Simulation summary

compound	symmetry	case	functional	remark	result
O atom transfer from adsorbed MoO₂Cl to the Si-terminated Mo₅Si₃(110) surface, leaving MoOCl*	-	-	RPBE//rev-vdW-DF2	the saddle has no imaginary mode on a rigid slab	activation energy (Ea) relative to the adsorbed reactant state 0.12 eV
one Y atom on free-standing monolayer 1T-TiS2 with two S vacancies, one in each face and as close as they can be	-	-	HSE06+rVV10 on r²SCAN+rVV10 geometries	the same calculation in r2SCAN+rVV10 missed its lab check; includes a lasting relaxation of the sheet; the empty opening is metastable	E_sheet + E_free atom − E_sheet+atom at the most stable site 6.06 eV; energy of the transition state for crossing the sheet, with the free atom as zero -5.02 eV; energy of the lowest-energy site referenced to the adatom on the pristine sheet 0.11 eV; transition-state energy for passing through the sheet, relative to an adatom on the pristine sheet 1.16 eV
am-InGaZnO₄	-	Ga atom (bonded to 5 O; 3.37 Å from the defect) at interstitial H (charge -1; as a hydroxyl; nearest metals Zn at 2.4 Å, Ga at 2.7 Å, In at 2.8 Å, In at 2.9 Å and Zn at 3.3 Å)	DFT (r2SCAN)	not checked against measurements; a learned potential made the glass; metals trap two of the electrons, and in HSE06 such forms are almost never as stable as charge +1; includes a lasting rearrangement of the glass; without the cell's charged background, about 0.2 eV higher per unit of positive charge; with the core hole its sign may differ	Ga 1s binding energy shift without final-state effects, relative to the Ga average in the defect-free film 0.16 eV; Ga 1s binding energy shift in the initial-state approximation, relative to the same atom without the defect -0.10 eV
Ta₂N	P3̄m1	random distribution of Al on the Ta sublattice, 18% of Ta sites, equivalent to 12.1 per 100 total lattice sites	r²SCAN on PBEsol geometries	-	approximate relative contribution of tantalum to the PDOS at EF 93 %; approximate relative contribution of nitrogen to the PDOS at EF 7 %; approximate relative contribution of aluminum to the PDOS at EF 0.0 %
Cu substituting for one Mo atom at a depth of 4.6 Å in Si-terminated hexagonal MoSi₂(101̄1)	-	-	r²SCAN+rVV10 on rescaled rev-vdW-DF2 geometries	the same calculation in rev-vdW-DF2 missed its lab check on pure metals	reaction energy ΔE for host + Cu(s) → Cu-substituted host + Mo(s) 2.99 eV
clean Si(111)-2×2 with adatoms	-	band of the Si-H stretch of SiH bonded to four Si (one mode per cell) at the reacting site after the step SiH3CH3(g) → SiH2CH3* + H* (at an adatom and the nearest rest atom (bare Si and bare Si)), 1.5 nm² cell	DFT (PBEsol)	the product may have lower forms	harmonic vibrational wavenumber ν̃ 2040 cm⁻¹
the gas-phase dissociation MgCl(OH) → MgCl + OH	-	-	ωB97M-V//ωB97X-D3(BJ)	not checked against measurements	ΔE_diss(0 K) 4.66 eV
O vacancy close to the Si(001)/HfSiO₄ interface	-	0.4 Å into the amorphous HfSiO4 from interface 1, the upper (001) face of Si against HfSiO4, total charge +1, reaction: H in the O vacancy → the vacancy + H on a nearby anion	r²SCAN + harmonic transition-state theory	one path at one site in one model; the products have a lower arrangement; only H's modes are counted; no tunnelling; not checked against measurements	KIE (kH/kD) of the reverse reaction at 125 °C 3.3; KIE (kH/kD) of the reverse reaction at 400 °C 2.1
c-Ge (Fd-3m) at a substitutional Sb doping level of 3.4×10²⁰ cm⁻³ (atomic fraction 0.781%)	-	neutral dopants arranged periodically, fixed undoped r2SCAN cell, without spin-orbit interaction, Ec evaluated at L	TASK on r²SCAN geometries	the same calculation in HSE06 missed its lab check; the sampled k-points may miss some valleys	optical bandgap increase of the undoped host with as many excess electrons in a homogeneous neutralizing background 0.370 eV; optical mass m_opt with the donors replaced by host atoms and jellium at the same free-electron count 0.149 m_0; bare free-carrier plasmon energy of the impurity-free host with the same number of added electrons in jellium 1.78 eV
gas-phase dissociative electron attachment e⁻ + SnCl2(NMe2)2 → SnCl(NMe2)2⁻ + Cl	-	-	PBE0-D3(BJ)//ωB97X-D3(BJ)	not checked against measurements	0 K thermochemical limit for the reaction 0.99 eV
non-crystalline Si₃N₄ with 4.3 surface NH₂ and 4.3 surface NH per square nanometer	-	reaction [C3H6Cl2Si]H* + RuO4 → [C3H6Cl2Si]ORuO2(OH)* at a full inhibitor layer of trichloro(propyl)silane (bound by Si(nPr)Cl3 + H* → SiC3H7Cl2* + HCl; 2.6 per nm²), lateral cell area: 1.16 nm²	r²SCAN+rVV10	not checked against measurements; its edge-sharing tetrahedra may be unusually reactive; one patch of a glass that a learned potential made; the slab has a lower form	ΔETS (vs. separated reactants) 0.69 eV; activation barrier from the adsorbed state 1.15 eV; ΔE_rxn (separated reactants → adsorbed products) -0.93 eV
gaseous AsO2	-	name: arsenic dioxide	ωB97M-V//ωB97X-D3(BJ)	spin-contaminated	cation relaxation energy (E_relaxed − E_neutral geometry) -0.91 eV
Al-doped polar orthorhombic HfO₂ (Pca2₁) with Al on 6.25% of cation sites and charge-compensating vacancies on 1.56% of O sites	-	coherent with the (001) plane of the polar phase at -3% biaxial strain, in its own most stable orientation, one SQS supercell (Hf₃₀Al₂O₆₃)	DFT (r2SCAN)	not checked against measurements	energy above the polar Pca2_1 film -54.9 meV per formula unit
(Ca, Ta)-codoped w-GaN with Ca on 8.33% and Ta on 4.17% of cation sites	-	fully relaxed, single Ga₄₂Ca₄Ta₂N₄₈ SQS	DFT (LDA)	not checked against measurements	piezoelectrically stiffened longitudinal sound velocity along the c axis 7.27 km/s
unpassivated Si(100) with a p(2×2) asymmetric-dimer structure compared to a-Al₂O₃ with 7.2 OH sites per square nanometer	-	initial uptake of (tert-butyl)phosphine with no inhibitor, under 10 Pa of precursor	transition-state theory on rev-vdW-DF2//r²SCAN+rVV10 (no better than guessing on published processes)	this method missed its lab check on sticking probabilities; first steps on ideal surfaces, not a film's selectivity; one patch of a glass that a learned potential made; the limits are for a further step that takes 1 s or no time; the slab has a lower form; this approach missed its lab check on selectivity; uptake on Al2O3 may be too low; uptake on bare Si may be too low	lower bound on log10 of the ratio of the uptake rate on bare Si to that on Al₂O₃ at 400 °C 7.3; lower bound on log10 of the ratio of the uptake rate on bare Si to that on Al₂O₃ at 500 °C 5.9; lower bound on log10 of the ratio of the uptake rate on bare Si to that on Al₂O₃ at 600 °C 5.1; upper bound on log10 of the ratio of the uptake rate on bare Si to that on Al₂O₃ at 400 °C 17.3; upper bound on log10 of the ratio of the uptake rate on bare Si to that on Al₂O₃ at 500 °C 15.7; upper bound on log10 of the ratio of the uptake rate on bare Si to that on Al₂O₃ at 600 °C 14.5
amorphous TiO2 with 4.1 OH per nm²	-	reaction O-[C3H9Si]* + MoO2Cl2 → O-MoOCl2(O[C3H9Si])* at a full inhibitor layer of (dimethylamino)trimethylsilane (bound by SiMe3(NMe2) + H* → SiC3H9* + C2H7N; 3.4 per nm²), less one molecule per cell,, 1.46 nm² cell	optB88-vdW//r²SCAN+rVV10	not checked against measurements; one patch of a glass that a learned potential made	ΔETS (vs. separated reactants) 0.68 eV; activation barrier from the adsorbed state 1.53 eV; ΔE_rxn (separated reactants → adsorbed products) -0.83 eV